Compound & Symmetry & System & Functional & Remark & Result \\
\hline
Pt5AlSn & P4/mmm & neutral Sn-on-Pt antisite (11-fold site), 28-atom cell, from the pure elements & TM & doubtful: it includes the strain energy of another functional's geometry & E$_f$ -0.33 eV \\
triclinic Fe$_5$Pt & #2 & - & HSE12s & doubtful: the cell isn't fully relaxed & magnetic moment 2.77 μ_B/atom \\
cubic CuPdIrTi & #216 & (110) face, film thickness 6.4 Å & DFT-r2SCAN & - & average DOS within approximately ±0.2 eV of the Fermi level 0.491 states/eV per atom \\
tetragonal Mo$_4$W$_4$Ta & #139 & (100) face, film thickness 4.7 Å & DFT-r2SCAN & - & electron work function 3.92 eV \\
NbMoSe3Te & Pmn21 & sheet, 2 layers & rVV10 & doubtful & electron work function 5.56 eV \\
trigonal Ti$_5$ZrC$_6$ & #164 & neutral Ti vacancy (VTi) (site 2 of 3), 48-atom cell, chemical potentials of the pure elements & DFT-r2SCAN & doubtful: the cell's symmetry or starting geometry may have kept it from a lower structure & E$_f$ 9.68 eV \\
ZrCo4Ge6 & I-42m & (001) surface, 12.8 Å film & DFT (LDA) & - & electron work function 5.13 eV \\
triclinic CdGe$_2$O$_5$ & #2 & substitutional Au on the Cd site (AuCd), 1 out of 4 & r²SCAN+rVV10 & - & total magnetization of the cell 1 μ_B; highest spin magnetic moment among all atomic sites 0.533 μ_B \\